Relaxed structures from a DFT study of Hf on Al's site next to interstitial N in AlN (P63mc)

They can include metastable forms, forms that only their symmetry keeps from distorting, and reference structures, such as a clean host or a free molecule. Many lattices were held, and may come from another functional. Learned potentials proposed many of the starting structures, and made any amorphous part.

A supercell with the defect (35 Al, 1 Hf and 37 N atoms, charge +1, net moment 1 μB), relaxed in r2SCAN:
73
Lattice="-7.7678 -2.6908 -4.9789 7.7678 2.6908 -4.9789 4.6607 -8.0725 4.9789" pbc="T T T"
N 1.574 -0.899 -8.073
N -1.555 -0.902 -7.944
Al 0.068 -1.848 -7.533
N -3.279 -1.904 -5.659
N 0.178 -1.904 -5.656
N -1.532 -4.468 -5.558
N 1.59 -4.523 -5.572
N 4.675 -4.487 -5.573
N 3.153 -1.814 -5.583
N 4.641 0.878 -5.511
Hf -1.547 -0.87 -5.219
Al 1.536 -6.3 -4.995
Al 4.658 -6.276 -4.994
Al -3.131 -3.636 -4.977
Al 0.056 -3.634 -4.978
Al 3.127 -3.602 -4.98
Al 1.626 -0.922 -4.962
Al 4.69 -0.94 -4.973
Al 6.211 1.777 -4.95
N -0.873 -0.695 -3.227
N -4.656 -6.289 -3.085
N 1.519 -6.276 -3.11
N 4.633 -6.267 -3.11
N 7.622 -6.296 -3.07
N -1.54 -6.248 -3.082
N -3.116 -3.592 -3.075
N 0.029 -3.573 -3.078
N 3.123 -3.606 -3.084
N 6.223 -3.586 -3.085
N 1.71 -0.904 -3.069
N 4.715 -0.933 -3.097
N 7.786 -0.928 -3.099
Al 3.081 -7.102 -2.563
Al 4.587 0.845 -2.556
Al -0.012 -7.174 -2.487
Al 6.123 -7.194 -2.48
Al -3.084 -7.132 -2.484
Al -4.662 -4.517 -2.491
Al -1.537 -4.462 -2.49
Al 1.574 -4.502 -2.498
Al 4.678 -4.484 -2.496
Al 7.756 -4.5 -2.499
Al 3.197 -1.827 -2.478
Al 6.248 -1.807 -2.483
Al 9.333 -1.788 -2.483
Al -3.38 -1.882 -2.385
Al 0.269 -1.859 -2.393
N 3.102 -6.977 -0.675
N -1.596 -9.882 -0.609
N 0.009 -7.194 -0.582
N 6.185 -7.2 -0.578
N -1.531 -4.494 -0.603
N 1.548 -4.469 -0.607
N 4.686 -4.455 -0.599
N 7.76 -4.495 -0.605
N 10.867 -4.517 -0.579
N 3.105 -1.834 -0.587
N 0.007 -1.803 -0.541
Al -0.066 -8.993 0.011
Al -1.546 -6.283 0
Al 7.731 -6.27 0.01
Al 1.517 -6.232 0.007
Al 4.687 -6.217 0.012
Al 0.005 -3.611 0.002
Al 3.11 -3.608 -0.003
Al 6.228 -3.573 0
Al 1.581 -0.892 0.004
N 2.432 -8.835 1.74
N 1.547 -6.256 1.9
N 7.744 -6.262 1.883
N 4.682 -6.216 1.903
Al 6.214 -7.18 2.484
Al 3.124 -7.05 2.532

A supercell with the defect (35 Al, 1 Hf and 37 N atoms, charge +1, net moment 1 μB), relaxed in HSE06:
73
Lattice="-7.7678 -2.6908 -4.9789 7.7678 2.6908 -4.9789 4.6607 -8.0725 4.9789" pbc="T T T"
N 1.571 -0.9 -8.072
N -1.554 -0.901 -7.944
Al 0.067 -1.851 -7.534
N -3.276 -1.903 -5.666
N 0.172 -1.901 -5.653
N -1.533 -4.467 -5.557
N 1.588 -4.523 -5.574
N 4.676 -4.482 -5.571
N 3.149 -1.814 -5.582
N 4.639 0.876 -5.504
Hf -1.544 -0.869 -5.223
Al 1.537 -6.299 -4.995
Al 4.661 -6.272 -4.991
Al -3.134 -3.635 -4.977
Al 0.055 -3.635 -4.978
Al 3.125 -3.602 -4.979
Al 1.624 -0.919 -4.962
Al 4.688 -0.944 -4.971
Al 6.21 1.779 -4.95
N -2.226 -0.86 -3.265
N -0.901 -0.654 -3.214
N -4.659 -6.296 -3.086
N 1.519 -6.271 -3.11
N 4.632 -6.264 -3.109
N 7.622 -6.301 -3.068
N -1.533 -6.242 -3.083
N -3.127 -3.611 -3.073
N 0.025 -3.562 -3.078
N 3.121 -3.604 -3.083
N 6.229 -3.588 -3.084
N 1.703 -0.897 -3.069
N 4.713 -0.936 -3.096
N 7.788 -0.932 -3.099
Al 3.08 -7.099 -2.564
Al 4.588 0.843 -2.559
Al -0.009 -7.171 -2.486
Al 6.12 -7.195 -2.48
Al -3.077 -7.12 -2.483
Al -4.67 -4.526 -2.491
Al -1.538 -4.46 -2.491
Al 1.57 -4.496 -2.497
Al 4.679 -4.481 -2.496
Al 7.762 -4.507 -2.499
Al 3.192 -1.825 -2.478
Al 6.247 -1.809 -2.482
Al 9.333 -1.799 -2.486
Al -3.397 -1.908 -2.374
Al 0.254 -1.842 -2.4
N 3.103 -6.977 -0.674
N -1.594 -9.88 -0.607
N 0.01 -7.195 -0.58
N 6.185 -7.198 -0.579
N -1.532 -4.493 -0.603
N 1.546 -4.469 -0.605
N 4.686 -4.451 -0.6
N 7.761 -4.495 -0.605
N 10.87 -4.513 -0.578
N 3.101 -1.833 -0.587
N 0.003 -1.8 -0.544
Al -0.06 -8.995 0.011
Al -1.544 -6.282 0.001
Al 7.73 -6.268 0.011
Al 1.519 -6.233 0.006
Al 4.688 -6.213 0.013
Al 0.004 -3.608 0
Al 3.109 -3.607 -0.004
Al 6.229 -3.572 -0.001
Al 1.579 -0.891 0.003
N 1.564 -6.277 1.902
N 7.749 -6.258 1.883
N 4.702 -6.196 1.903
Al 6.221 -7.172 2.485
Al 3.159 -7.028 2.536

A supercell with the defect (35 Al, 1 Hf and 37 N atoms, charge +1, net moment 1 μB), relaxed in PBEsol:
73
Lattice="-7.7678 -2.6908 -4.9789 7.7678 2.6908 -4.9789 4.6607 -8.0725 4.9789" pbc="T T T"
N 1.578 -0.897 -8.073
N -1.556 -0.902 -7.936
Al 0.069 -1.847 -7.536
N -3.279 -1.905 -5.658
N 0.177 -1.904 -5.658
N -1.531 -4.469 -5.556
N 1.591 -4.522 -5.57
N 4.674 -4.487 -5.573
N 3.153 -1.813 -5.583
N 4.646 0.88 -5.508
Hf -1.549 -0.869 -5.233
Al 1.535 -6.301 -4.996
Al 4.657 -6.276 -4.997
Al -3.128 -3.637 -4.975
Al 0.056 -3.634 -4.976
Al 3.127 -3.601 -4.979
Al 1.622 -0.923 -4.959
Al 4.691 -0.94 -4.975
Al 6.212 1.777 -4.942
N -0.866 -0.707 -3.248
N -4.656 -6.287 -3.085
N -1.541 -6.251 -3.082
N 1.515 -6.277 -3.111
N 4.633 -6.267 -3.112
N 7.623 -6.293 -3.069
N -3.11 -3.588 -3.073
N 0.029 -3.577 -3.076
N 3.123 -3.607 -3.082
N 6.221 -3.586 -3.084
N 1.712 -0.905 -3.067
N 4.718 -0.933 -3.097
N 7.786 -0.929 -3.099
Al 3.079 -7.101 -2.567
Al 4.584 0.844 -2.558
Al -0.014 -7.176 -2.486
Al 6.123 -7.195 -2.478
Al -3.086 -7.133 -2.483
Al -4.659 -4.512 -2.491
Al -1.536 -4.464 -2.49
Al 1.575 -4.505 -2.498
Al 4.678 -4.486 -2.495
Al 7.756 -4.499 -2.501
Al 3.202 -1.829 -2.477
Al 6.25 -1.808 -2.481
Al 9.333 -1.782 -2.48
Al -3.37 -1.873 -2.388
Al 0.271 -1.863 -2.389
N 3.102 -6.975 -0.677
N -1.595 -9.881 -0.609
N 0.008 -7.196 -0.581
N 6.185 -7.202 -0.576
N -1.531 -4.495 -0.604
N 1.548 -4.47 -0.607
N 4.686 -4.457 -0.598
N 7.759 -4.496 -0.606
N 10.867 -4.52 -0.576
N 3.106 -1.835 -0.585
N 0.005 -1.802 -0.535
Al -0.063 -8.992 0.013
Al -1.547 -6.284 0
Al 7.73 -6.271 0.007
Al 1.515 -6.235 0.009
Al 4.686 -6.222 0.013
Al 0.005 -3.612 0.002
Al 3.11 -3.611 -0.003
Al 6.228 -3.575 -0.001
Al 1.584 -0.89 0.003
N 2.432 -8.8 1.73
N 7.74 -6.262 1.883
N 1.539 -6.248 1.902
N 4.675 -6.223 1.905
Al 6.21 -7.184 2.483
Al 3.111 -7.054 2.533

A supercell with the defect (35 Al, 1 Hf and 37 N atoms, charge +1, net moment 1 μB), relaxed in RPBE:
73
Lattice="-7.7678 -2.6908 -4.9789 7.7678 2.6908 -4.9789 4.6607 -8.0725 4.9789" pbc="T T T"
N 1.578 -0.896 -8.074
N -1.556 -0.902 -7.94
Al 0.07 -1.848 -7.539
N -3.285 -1.909 -5.66
N 0.183 -1.907 -5.66
N -1.531 -4.468 -5.555
N 1.593 -4.524 -5.57
N 4.675 -4.487 -5.573
N 3.155 -1.813 -5.583
N 4.645 0.879 -5.506
Hf -1.549 -0.87 -5.23
Al 1.534 -6.301 -4.996
Al 4.657 -6.276 -4.997
Al -3.13 -3.639 -4.975
Al 0.058 -3.635 -4.976
Al 3.128 -3.601 -4.98
Al 1.626 -0.924 -4.96
Al 4.692 -0.941 -4.974
Al 6.211 1.777 -4.943
N -0.861 -0.705 -3.238
N -4.656 -6.287 -3.085
N 1.513 -6.277 -3.112
N 4.633 -6.267 -3.113
N 7.619 -6.294 -3.068
N -1.541 -6.25 -3.082
N -3.11 -3.588 -3.074
N 0.028 -3.576 -3.077
N 3.123 -3.608 -3.083
N 6.222 -3.586 -3.085
N 1.716 -0.905 -3.067
N 4.72 -0.934 -3.097
N 7.785 -0.929 -3.099
Al 3.079 -7.1 -2.569
Al 4.583 0.843 -2.561
Al -0.014 -7.176 -2.486
Al 6.121 -7.196 -2.478
Al -3.086 -7.131 -2.484
Al -4.659 -4.513 -2.492
Al -1.536 -4.464 -2.491
Al 1.575 -4.505 -2.499
Al 4.679 -4.486 -2.496
Al 7.756 -4.499 -2.502
Al 3.204 -1.83 -2.476
Al 6.25 -1.808 -2.481
Al 9.333 -1.782 -2.48
Al -3.376 -1.877 -2.384
Al 0.276 -1.865 -2.386
N 3.101 -6.969 -0.679
N -1.598 -9.882 -0.61
N 0.008 -7.197 -0.581
N 6.183 -7.202 -0.575
N -1.53 -4.495 -0.604
N 1.548 -4.468 -0.608
N 4.687 -4.455 -0.599
N 7.759 -4.496 -0.607
N 10.866 -4.519 -0.575
N 3.105 -1.837 -0.585
N 0.004 -1.802 -0.533
Al -0.066 -8.993 0.013
Al -1.546 -6.284 0
Al 7.729 -6.271 0.007
Al 1.514 -6.233 0.008
Al 4.686 -6.219 0.013
Al 0.005 -3.612 0.002
Al 3.11 -3.611 -0.004
Al 6.229 -3.574 -0.001
Al 1.583 -0.89 0.003
N 2.428 -8.804 1.74
N 7.739 -6.261 1.882
N 1.539 -6.247 1.901
N 4.676 -6.22 1.905
Al 6.21 -7.183 2.482
Al 3.113 -7.05 2.534
